Calculated properties

According to RPBE on r2SCAN+rVV10 geometries, a shorted FeCAP made of (001)-oriented Pca21 Hf0.5Zr0.5O2 and Mo(111) electrodes (8 cation planes thick, ordered alloy, bcc Mo strained to fit the film, abrupt single-domain model, polarization counted from cubic fluorite) (remark: the same calculation in HSE06 missed its lab check; the electrode is strained by up to 6.3%; an electrode reconstructed) has an electron barrier (interface that the polarization points away from) of 1.23 eV, an electron barrier (interface that the polarization points toward) of 1.97 eV, a hole barrier (interface that the polarization points away from) of 2.94 eV and a hole barrier (interface that the polarization points toward) of 2.21 eV.
According to HSE06, a C dangling bond (backed by three Si, a C adatom over a second-layer C) near the interface of nitrided SiO2 on the polar faces of 4H-SiC (0.4 Å into the amorphous SiO2 from interface 1, the Si face, (0001), of 4H-SiC against nitrided SiO2) (remark: one site in one model) has a net spin moment (charge state 0) of 1 μB, a length of the C atom's shortest bond, to Si (charge state 0) of 1.979 Å, an intrinsic atomic orbital (IAO) charge of the C atom (charge state 0) of -0.70 e and a largest Hirshfeld spin of one atom, on C (charge state 0) of 0.69 μB.
According to r2SCAN ΔSCF, a fluorine atom occupying an oxygen lattice site paired with a zirconium vacancy in HfZrO4 (Pc, No. 7) (polar orthorhombic phase, Hf and Zr in alternate (001) planes, charge -3, on the O site with 2 Zr at 2.04 to 2.16 Å and 1 Hf at 2.13 Å, atom: Hf with 6 O at 2.02 to 2.26 Å and 1 F at 2.11 Å, 2.1 Å from the defect) (remark: such values missed their lab check, which had only other elements; the frozen core may make Hf's shifts 10 to 20% too large) has a core-level Hf 4f binding-energy shift (relative to the perfect crystal) of -0.14 eV, an initial-state part of the Hf 4f shift (relative to the perfect crystal) of -0.18 eV and a final-state (screening) part of the Hf 4f shift (relative to the perfect crystal) of 0.04 eV.
According to rev-vdW-DF2, the reaction Al(N(CH3)2)3* + TiCpCl3* → Al(N(CH3)2)3Cl* + TiCpCl2* on Al-terminated Al3Ti(110) (remark: this method puts whole depositions too far uphill) has a reaction energy (each species adsorbed separately) of -0.72 eV.
According to rev-vdW-DF2, the reaction Ru(C6H6)(chd)* → Ru(chd)* + C6H6* on Ru(0001) precovered with 3.8 NH per nm² (1.59 nm² cell, chd: 1,3-cyclohexadiene) (remark: this method missed its lab check on clean surfaces' barriers; the path may rise further; only an estimate, as no saddle converged) has an activation barrier from the adsorbed reactant of 0.97 eV.
According to r2SCAN, a lanthanum atom occupying an aluminum lattice site in AlN (neutral) has a displacement of La from the lattice site of 0.03 Å.
At the r2SCAN+rVV10//rev-vdW-DF2 level, the reaction Ti(NH3)Br3* → Ti(NH2)Br3* + H* on N/Ti-terminated TiN(100) (remark: this method puts whole depositions too far uphill) shows a reaction energy (each species adsorbed separately) of -0.71 eV.
At the ωB97M-V//ωB97X-D3(BJ) level, the gas-phase dissociative ionization e⁻ + HfMeCl → HfMe⁺ + Cl + 2 e⁻ (remark: not checked against measurements; spin-contaminated) shows a thermochemical threshold energy at 0 K of 11.55 eV.